Calculated properties

MoSi2-type AlAu2 in I4/mmm, (001) surface, 17.5 Å film | r2SCAN (remark: doubtful) | DOS within ~0.2 eV of EF: 0.242 states/eV per atom
ordered PtGe₀.₅Si₀.₅, (001) slab, ≈7-Å-thick layer with the outermost Ge substituted by Sn, indices in the ordered crystal's lattice basis | AM05 | DOS within ~0.2 eV of EF: 0.357 states/eV per atom
tetragonal KNiFeAs₂ (1 0 0) in I4̄m2, 5.7-Å-thick slab | PBE (remark: doubtful) | DOS within ~0.2 eV of EF: 0.943 states/eV per atom
monoclinic ordered W₀.₆Mo₀.₄ (0 0 1) in C2/m, 10.0-Å-thick slab | PBEsol | DOS within ~0.2 eV of EF: 0.658 states/eV per atom
C54-titanium disilicide (0 1 0), 10.2-Å-thick slab | PBEsol | DOS within ~0.2 eV of EF: 0.525 states/eV per atom
cubic Pd₃Li (1 1 1) in Pm3̄m, 6.7-Å-thick slab | PBE | DOS within ~0.2 eV of EF: 1.144 states/eV per atom
rhombohedral Hf₂Zr₂C₃N (112̄0) in R3̄m, 4.9-Å-thick slab | LDA | DOS within ~0.2 eV of EF: 0.477 states/eV per atom
B20 manganese silicide | WC | DOS within ~0.2 eV of EF: 0.675 states/eV per atom | spin polarisation near the Fermi level: -35.73 % | largest atomic spin magnetic moment: 0.942 μB; vs observed: ordered moment = 0.4 μB (B20, for Mn, approximate, helical ordered state)